DFT results

| formula | symmetry | system | functional | remark | result |
|---|---|---|---|---|---|
| cubic diamond (carbon) | - | N_C center, charge +1, no free-carrier scattering, 1e20 defects/cm³ | PBEsol (partly with r2SCAN force constants) + T-matrix and Boltzmann transport | the same calculation in r2SCAN missed its lab check on dopants that give free carriers | lattice thermal conductivity at 300 K with defect scattering from the mass difference only 2220 W/m-K; LTC at 300 K with the defect modelled solely by changes in interatomic force constants 1980 W/m-K |
| hydroxylated m-HfO2(-111) (2.3 terminal OH nm⁻², 2.3 bridging OH nm⁻²) | - | reaction O-Hf(NMe2)3* → O-Hf(NMe2)(NMeCH2)* + HNMe2 (hydrogen transfer between ligands; following O-H* + Hf(NMe2)4 → O-Hf(NMe2)3* + HNMe2; the grafted Hf is bonded to two O of the surface), 1.31 nm² cell | ωB97M-V//r2SCAN+rVV10 | not checked against measurements | ΔE to the non-interacting products (reaction energy) 2.40 eV; energy change of reaction up to the adsorbed products 1.07 eV; ΔE_des of the gaseous product 1.33 eV |
| bare Cu(111) | - | MoO2Cl2 adsorbed on a full inhibitor layer of acetylacetone (enol) (bound by Hacac → C5H7O2* + ½ H2; 2.7 per nm²), 1.48 nm² cell, gas at 10 Pa | transition-state theory on r2SCAN+rVV10 | not checked against measurements; the adsorbed precursor is ionized, so this holds only at about one per cell; with estimated vibrations | base-10 logarithm of the equilibrium fractional coverage of the intact adsorbate at 400 °C, without reactions -7.9 |
| loss of one Cl atom from adsorbed TaCl3 to the surface, forming TaCl2* and Cl*, on Al-terminated Al3Ta(110) | - | - | harmonic transition-state theory on r2SCAN+rVV10//rev-vdW-DF2 | the same calculation in rev-vdW-DF2 missed its lab check on barriers | log₁₀ of the forward rate constant kf (s⁻¹) at 200 °C 8.5; log₁₀ of the forward rate constant kf (s⁻¹) at 300 °C 9.2; log₁₀ of the forward rate constant kf (s⁻¹) at 400 °C 9.8; log₁₀(k_−1/s⁻¹), reverse step, per site with θ = 1 for each reacting adsorbate, T = 300 °C 9.4; reactive sticking coefficient at 300 °C (log10) 0.0 |
| InGaZnO4 (IGZO) | #10 | Sn_In-V_O complex, with its cations ordered, on the In site with 6 O neighbours at a mean 2.19 Å and the O site with 1 Ga + 3 In neighbours at a mean 2.15 Å, net spin 0 μB at charge +3 and 1 μB at charge +2, in a metastable form at charge +2 | HSE06 | one charge is never the lowest (negative U); the pair isn't bound at some charges | mass-weighted displacement ΔQ between charge states +3 and +2 7.40 amu^½ Å; largest atomic displacement between the +3 and +2 charge states 0.63 Å |
| wurtzite GaN with Zr on 18.8% of the cation sites and compensating vacancies on 6.25% of the cation sites | - | stress-free, one quasi-random Ga36Zr9N48 cell, uniform polarization reversal through the layered hexagonal structure | r2SCAN+rVV10 | includes an atom's hop to another site | saddle-point volume per cation site 23.41 Å^3; transition-state c/a ratio 1.403; calculated bandgap (at the transition state) 1.78 eV |
| rock salt magnesium oxide | - | Zr_Mg center | DD-RSH-CAM | - | full width at half maximum of the emission band at 300 K for hole capture at charge +1 0.82 eV |
| Ge–Ge oxidation by H2O2(aq) in the Ge(OH)3-GeH3 cluster model of Ge | - | 3 further explicit waters, etchant at 1 mol/L, an alternative to the lowest path found, multistep oxidation | r2SCAN-D4/SMD//B3LYP-D4 | this method missed its lab check; ωB97M-V's barriers for Ge and SiGe are far above those from measured etch rates | Gibbs free energy of activation ΔG‡ at 25 °C for the greatest climb from the reactants or any previously reached minimum 79.1 kJ mol⁻¹ |
| LuSi (lutetium monosilicide) | #63 | 0.2 at.% excess Si | r2SCAN + transition-state theory with r2SCAN vibrations | this method missed its lab check on diffusion in compounds; a lower path may exist | activation energy for net-transport (non-tracer) diffusion of whole formula units along the a axis at 300 °C 2.95 eV; log10[Df.u. (cm² s⁻¹)] for net mass transport, not tracer diffusion, at 100 °C, ∥ a -43.3; log10[Df.u. (cm² s⁻¹)] for net mass transport, not tracer diffusion, at 300 °C, ∥ a -29.5; log10[Df.u. (cm² s⁻¹)] for net mass transport, not tracer diffusion, at 400 °C, ∥ a -25.6; D0,a(formula unit), net transport, not tracer 0.0003 cm²/s; a-axis formula-unit diffusion activation volume for net mass transport, not tracer diffusion 1.21 atomic volumes |
| one V atom on free-standing 1L 1H-MoS2 with a 21.8°-misoriented 5-7 tilt boundary with S-S bonds | - | at the transition state for passing through | r2SCAN+rVV10 | - | distortion energy of the sheet 1.50 eV |
| a-In–Ga–Zn–O with cation ratio In:Ga:Zn = 1:1:2 | - | O atom (bonded to 1 In and 2 Zn; to 1 In and 3 Zn without the defect; 3.14 Å from the defect) at an O vacancy holding one H (charge +1; as H on metal; the missing O was bonded to 2 In and 2 Zn; nearest metals Zn at 1.8 Å, In at 2.1 Å, In at 2.3 Å, Zn at 2.5 Å and In at 3.1 Å) | LAK on r2SCAN geometries | such values missed their lab check; a learned potential made the glass | ¹⁷O quadrupole coupling C_Q (eQV_zz/h) 5.35 MHz |
| w-aluminum nitride | - | N_i center, in its lowest form at each charge | r2SCAN | not checked against measurements | (+/0) CTL above the VBM 1.69 eV; pressure derivative of the (+1/0) level position above the valence-band maximum -5 meV/GPa; pressure coefficient of the (+1/0) transition level relative to the conduction band, as depth below the CBM 47 meV/GPa |
| gas-phase dissociative electron attachment e⁻ + AlCpCl → AlCl⁻ + Cp | - | - | CCSD(T)//ωB97X-D3(BJ) | not checked against measurements | 0 K thermochemical limit for the reaction 1.40 eV |
| MgCu4In | F-43m | - | r2SCAN | not checked against measurements | SF,open/SF,total 83 %; contribution of closed electron sheets to the total Fermi surface area 8 %; fraction of the total Fermi surface area in closed hole pockets 10 % |
| the aqueous cleavage of the Si-N bond of SiF3-NHSiH3 (a cluster model of silicon nitride) by water (helped by H3PO4) | - | 3 further explicit waters, etchant at 1 mol/L, associative path | LC-ωPBE-D3(BJ)/SMD//B3LYP-D4 | this method missed its lab check; no saddle was found, so a constrained structure stands in for it | G(TS1) − G(separated reactants) for Si–O formation at 25 °C 27.5 kJ mol⁻¹; free-energy change at 25 °C on going from the separated reactants to the sixth transition state (cleavage of the Si-N bond) 3.6 kJ mol⁻¹ |
| LiIrIn2 | #225 | r2SCAN structure | r2SCAN + SOC | - | mean Fermi velocity vF 9.18 ×10⁵ m/s |